Crystal; Symmetry; Functional; Shear modulus [GPa]; Young's modulus E [GPa]
Ca6MgO7; R-3; r²SCAN; 84; 204